Calculated properties

## H2_ad → 2 H_ad on Mo(110) with a preadsorbed F layer of 7.1 atoms nm⁻², cell cross-section 1.12 nm^2
harmonic transition-state theory on r²SCAN+rVV10//rev-vdW-DF2 results
remark: the same calculation in rev-vdW-DF2 missed its lab check on clean surfaces' barriers; the layer rearranges into a higher form than its reference, and a lower one may exist; the saddle has no imaginary mode on a rigid slab; the saddle is mainly another motion than the bond's breaking
200 °C forward rate constant, log10(k/s⁻¹): 12.4
300 °C forward rate constant, log10(k/s⁻¹): 12.5
400 °C forward rate constant, log10(k/s⁻¹): 12.6

## dissociation of gaseous OsI into Os and I atoms
ωB97M-V//ωB97X-D3(BJ) results
remark: not checked against measurements
bond dissociation energy at 0 K: 2.32 eV

## reaction 3 Rh(Me-amd)(CO)2(g) + 2 Si2H6(g) → Rh3Si4(s) + 3/2 CH3CHNCH3(g) + 3/2 CH3NCCH2(g) + 3 HCN(g) + 6 CO(g) + 9 H2(g), Me-amd: N,N'-dimethylacetamidinate
ωB97M(2) with measured sublimation enthalpies and rev-vdW-DF2's formation energy of the solid results
remark: the same calculation in ωB97M-V missed its lab check
ΔrH(298 K): 2.39 eV

## gas-phase DEA reaction TaCl3Br + e⁻ → TaCl2Br⁻ + Cl
ωB97M-V//ωB97X-D3(BJ) results
remark: not checked against measurements
0 K thermochemical limit for the reaction: 2.92 eV